MACE-MPA-0 (machine-learned potential) run on orthorhombic SrCd2YTe4 in Imma, Imma order with 46% unlike pairs finished: energy relative to the P2/m order = -0.749 meV/atom